Computed values

| crystal | symmetry | case | method | result |
|---|---|---|---|---|
| monoclinic lanthanum orthoborate(0 0 1) | - | terminated by 2 O, with La beneath | DFT-r2SCAN | outward relaxation of surface O atoms relative to the slab center -0.04 Å |
| Ba₂SnTe₂Se₂(0 1 0) | P2₁/m | Se-terminated, with Ba₂SnTe₂ beneath | r²SCAN+rVV10 | outward relaxation of surface Se atoms relative to the slab center -0.09 Å |
| monoclinic BaMo₂TeO₉(0 0 1) | - | Ba-terminated, with O beneath | DFT-r2SCAN | outward relaxation of surface Ba atoms relative to the slab center -0.41 Å |
| K2Hg7 | P-3m1 | (10-10) surface, ending in half a plane of Hg over 2 Hg | DFT-r2SCAN | outward relaxation of surface Hg atoms relative to the slab center -0.18 Å |
| defect spinel Zn₂Ti₃O₈(2 1 0) | - | O-terminated, with Zn and TiO₃ beneath | DFT-r2SCAN | outward relaxation of surface O atoms relative to the slab center -0.05 Å |
| Sc₂FeGe₂(0 0 1) | C2/m | Sc-terminated, with Ge beneath | DFT-r2SCAN | outward relaxation of surface Sc atoms relative to the slab center -0.09 Å |
| delta-WN | P-6m2 | (0001) surface, ending in half a plane of N over W | DFT-r2SCAN | outward relaxation of surface N atoms relative to the slab center -0.28 Å |
| Ba4HfAs4 | P42/nmc | (100) surface, ending in Ba (out of BaAs) over As (out of BaAs) and Ba2HfAs2 | r²SCAN+rVV10 | outward relaxation of surface Ba atoms relative to the slab center -0.12 Å |
| VRuAs(1 1 0) | F4̄3m | VRuAs-terminated, with VRuAs beneath | DFT-r2SCAN | outward relaxation of surface V atoms relative to the slab center -0.12 Å; outward relaxation of surface Ru atoms relative to the slab center -0.11 Å; outward relaxation of surface As atoms relative to the slab center 0.14 Å |
| TiNbC2 | R-3m | (10-11) surface, ending in half a plane of Nb over C | DFT-r2SCAN | outward relaxation of surface Nb atoms relative to the slab center -0.15 Å |
| Sn₄Te₅(101̄0) | P3̄m1 | terminated by Te (out of SnTe₂), with SnTe (out of SnTe₂) and Sn₂Te beneath | r²SCAN+rVV10 | outward relaxation of surface Te atoms relative to the slab center -0.13 Å |
| Y4CS2 | Cmmm | (110) surface, ending in half a plane of S over 2 Y | DFT-r2SCAN | outward relaxation of surface S atoms relative to the slab center -0.04 Å |
| Mg8ZnGa2 | C2/m | (010) surface, ending in Mg8ZnGa2 over Mg8ZnGa2 | DFT-r2SCAN | outward relaxation of surface Ga atoms relative to the slab center 0.06 Å; outward relaxation of surface Zn atoms relative to the slab center 0.01 Å |
| Cr2N | P-31m | (11-21) surface, ending in half a plane of N over 3 Cr | DFT-r2SCAN | outward relaxation of surface N atoms relative to the slab center -0.25 Å |
| Hf₃TiN₄(0001) | R3̄m | terminated by half a plane of Hf, with N, Hf and N beneath | DFT-r2SCAN | outward relaxation of surface Hf atoms relative to the slab center -0.19 Å |
| double perovskite Ba₂MgUO₆(1 1 0) | - | terminated by half a plane of O, with Ba₂MgUO₂ beneath | DFT-r2SCAN | outward relaxation of surface O atoms relative to the slab center -0.20 Å |
| WAl₁₂(1 1 0) | Im3̄ | terminated by half a plane of Al, with 2 Al and 2 Al beneath | DFT-r2SCAN | outward relaxation of surface Al atoms relative to the slab center -0.42 Å |
| Pt₅Ga₃(0 1 0) | Cmmm | terminated by half a plane of Pt, with Ga beneath | DFT-r2SCAN | outward relaxation of surface Pt atoms relative to the slab center -0.21 Å |
| trirutile zinc tantalate(0 0 1) | - | terminated by half a plane of ZnO₂, with Ta beneath | DFT-r2SCAN | outward relaxation of surface Zn atoms relative to the slab center 0.05 Å; outward relaxation of surface O atoms relative to the slab center 0.07 Å |
| Y₄Si₂O₇S₃(0 0 1) | I4₁/amd | terminated by half a plane of S, with 4 O beneath | DFT-r2SCAN | outward relaxation of surface S atoms relative to the slab center -0.18 Å |
| Fe₂O₂(TeO₃) | P2₁/c | (0 0 1) facet, O-terminated, with O and Fe beneath | r²SCAN+U | outward relaxation of surface O atoms relative to the slab center -0.05 Å |
| Ca₂ZnN₂(1 0 1) | I4/mmm | Ca-terminated, with N beneath | DFT-r2SCAN | outward relaxation of surface Ca atoms relative to the slab center -0.20 Å |
| YPtZn | Pnma | (210) surface, ending in Pt over Y | DFT-r2SCAN | outward relaxation of surface Pt atoms relative to the slab center -0.22 Å |
| Ba₂P₇Br(0 1 0) | P2₁/m | terminated by half a plane of P, with P, Ba₂P₃Br, P, 2 P and P beneath | r²SCAN+rVV10 | outward relaxation of surface P atoms relative to the slab center 0.11 Å |
| CoSi₃P₃(0 0 1) | P2₁ | P-terminated, with SiP beneath | DFT-r2SCAN | outward relaxation of surface P atoms relative to the slab center -0.04 Å |
| Sc₂Ni₂Sn(1 0 0) | P4/mbm | Sc-terminated, with Ni beneath | DFT-r2SCAN | outward relaxation of surface Sc atoms relative to the slab center -0.17 Å |
| Sc₃ZnO(1 1 1) | Pm3̄m | terminated by half a plane of O, with Sc₃Zn beneath | DFT-r2SCAN | outward relaxation of surface O atoms relative to the slab center -0.26 Å |
| SrHgPb(101̄0) | P6₃mc | terminated by half a plane of Sr, with HgPb beneath | DFT-r2SCAN | outward relaxation of surface Sr atoms relative to the slab center -0.41 Å |
| Mg(NO₃)₂ (magnesium dinitrate) | Pa3̄ | (1 0 0) facet, O-terminated, with NO beneath | DFT-r2SCAN | outward relaxation of surface O atoms relative to the slab center 0.06 Å |
| MgSO4 | Cmcm | (110) surface, ending in O over S and 2 O | DFT-r2SCAN | outward relaxation of surface O atoms relative to the slab center -0.02 Å |
| half-Heusler HfRhSb(1 1 0) | - | HfRhSb-terminated, with HfRhSb beneath | DFT-r2SCAN | outward relaxation of surface Hf atoms relative to the slab center -0.14 Å; outward relaxation of surface Rh atoms relative to the slab center -0.15 Å; outward relaxation of surface Sb atoms relative to the slab center 0.19 Å |
| Na₄Fe₂O₅(1 0 2̄) | P2₁/c | O-terminated, with Na beneath | r²SCAN+U | outward relaxation of surface O atoms relative to the slab center -0.13 Å |